Lu2P2PdPt (#8) was studied in r²SCAN+SOC (remark: doubtful: it includes the strain energy of another functional's geometry), where its energy of mixing from LuPtP and LuPdP in the P-6m2 structure equals 0.334 meV/atom. Within DFT-LDA, Sc6Ga2C (Fm-3m) is found to have an energy of formation of -0.58 eV/atom. HgZn3S4 (Cm) was studied in r2SCAN meta-GGA, where its theoretical band gap equals 1.62 eV. Within HSE06 hybrid DFT, calcite CaCO3 (R-3c) (+2.25% biaxial strain in the (10-10) plane) is found to have a theoretical band gap of 7.00 eV.